{"compound": "IrF₃* on Ir(100)", "method": "r2SCAN+rVV10//rev-vdW-DF2", "remark": "the same calculation in rev-vdW-DF2 missed its lab check on binding energies", "harmonic Gibbs free energy of adsorption at 10 Pa and 200 °C [eV]": -3.36, "harmonic Gibbs free energy of adsorption at 10 Pa and 300 °C [eV]": -3.07, "harmonic Gibbs free energy of adsorption at 10 Pa and 400 °C [eV]": -2.79}
{"compound": "α-cristobalite SiO2(101) with 4.9 single silanols per nm²", "system": "loss peak (mostly the O-H stretch of weakly hydrogen-bonded OH bonded to Si) in the infrared difference spectrum (after less before, reacting groups only, field normal to the surface, 20 cm-1 line width) of the step O-SiMe3* + SiH2Cl2 → O-SiH2Cl* + SiMe3Cl (earlier: SiMe3(NMe2) binds at O-H and loses NMe2 as HNMe2), 1.6 nm² cell", "method": "r2SCAN+rVV10", "remark": "such values missed their lab check in r2SCAN+rVV10; the product may have lower forms", "harm. freq. [cm^-1]": 3695}
{"compound": "polar o-phase (Pca21) ZrO₂ (111) film with 5 layers of metal ions and vacuum on both sides", "system": "polar axis c, with 1 × (3 O replaced by 2 N) on each face per 46 Å² cell", "method": "r2SCAN on r2SCAN+rVV10 geometries", "remark": "not checked against measurements", "vacuum level offset ΔE_vac (positive polar face minus negative polar face) [eV]": -1.06}
{"compound": "an extra Au atom in amorphous La2O3", "system": "mean over cells' lowest sites", "method": "r2SCAN", "remark": "not checked against measurements; a learned potential made the glass; a charge between them is left out, as it didn't stay on the guest", "trap level Et − Ev (+3/+1) [eV]": 0.57}
{"compound": "gaseous Co(OAc)3", "system": "name: tris(acetato)cobalt", "method": "G0W0@ωB97X-D3(BJ)//ωB97X-D3(BJ)", "remark": "not checked against measurements", "binding energy of occupied level 19, counted from the highest, with levels of like energy grouped [eV]": 30.3, "binding energy of occupied level 20, counted from the highest, with levels of like energy grouped [eV]": 33.6}
{"compound": "ScCl₃···Si₂Cl₆ precursor complex on the gas-phase silylation pathway to Sc(SiCl₃)Cl₂ + SiCl₄", "system": "singlet", "method": "ωB97X-D3(BJ)", "ΔS(298 K, 1 bar) relative to separated reactants [J/(mol K)]": -160.2, "d(Sc–Cl) of the additional bond between the reactants [Å]": 2.59, "Mayer bond order (MBO) of the additional Sc–Cl bond linking the reactants": 0.38, "sum of Hirshfeld charges on the atoms of the first reactant [e]": -0.29}
{"compound": "β-Si3N4(0001) with 6.0 OH and 6.0 NH per nm²", "system": "surface O atom (bonded to Si, and to Zr of the adsorbate; accepting 2 H bonds from N; level with the adsorbate-free surface's top heavy atom) beside reacted Zr(NMe2)4 (turned into C8H25N4Zr (with H from the slab, on O)), coverage 0.67 per nm²", "method": "r2SCAN on r2SCAN+rVV10 geometries", "remark": "the surface is metastable, as it has a lower form; other products may be lower", "ground-state Bader charge of O [e]": -1.54, "Bader charge on O in the core-hole state, including the charge of the hole [e]": -0.90}
{"compound": "clean Al(111) surface", "system": "surface Al atom (bonded to 3 Al, and to C and Zn of the adsorbate; 1.7 Å above the adsorbate-free surface's top heavy atom) beside the adsorbed product of the step ZnEt* → Zn* + Et* (earlier: ZnEt2 dissociates at its bond to Et), coverage 0.91 per nm²", "method": "RPBE ΔSCF on r2SCAN+rVV10 geometries", "remark": "its lab check passed, but had no case like this; the product may have lower forms", "Al 2p3/2 core-level binding energy (CLBE, Fermi-level reference, aligned to one measured peak) [eV]": 72.38, "Al 2p3/2 binding energy shift relative to the substrate peak [eV]": -0.27}
{"compound": "In-Zn-O in the amorphous phase (In:Zn at. ratio 1:3)", "system": "Zn atom (bonded to 4 O; 3.30 Å from the defect) at interstitial H (charge -1; as a hydroxyl; nearest metals Zn at 2.4 Å, Zn at 2.9 Å, In at 2.9 Å, Zn at 2.9 Å and In at 3.0 Å)", "method": "r2SCAN", "remark": "such values missed their lab check; a learned potential made the glass; it may ionize in a larger cell; metals trap two of the electrons, and in HSE06 such forms are almost never as stable as charge +1; includes a lasting rearrangement of the glass", "⁶⁷Zn quadrupole coupling constant (C_Q) [MHz]": 36.8, "quadrupolar asymmetry parameter ηQ": 0.45}
{"compound": "diffusion of the pair of substitutional Pt and a vacancy on Ni sites in bulk CsCl-type NiAl", "method": "PBEsol", "remark": "not checked against measurements", "energy barrier for migration [eV]": 2.91}
{"compound": "a bilayer of GaSe-type GaInSe2 (Se-Ga-In-Se from the bottom) on ZrSe2 in AbC BaaB stacking", "system": "sites lettered from the bottom, anions in capitals, strained to a common lattice", "method": "LDA", "remark": "not checked against measurements", "energy of the valence band top measured from the vacuum level above [eV]": -6.049, "E_CBM w.r.t. the vacuum above the top surface [eV]": -5.712}
{"compound": "single Pd adatom at a step along the close-packed direction of Pd(100)", "method": "transition-state theory on RPBE with PBEsol's prefactor", "remark": "the same calculation in r2SCAN+rVV10 missed its lab check on barriers; the slab's magnetism may be an artefact", "hopping rate per path along the step edge, at its foot, at 25 °C [s⁻¹]": 410000, "hopping rate per path along the step edge, at its foot, at 100 °C [s⁻¹]": 1e+07, "hopping rate per path along the step edge, at its foot, at 250 °C [s⁻¹]": 3.9e+08, "hopping rate per path along the step edge, at its foot, at 400 °C [s⁻¹]": 3e+09}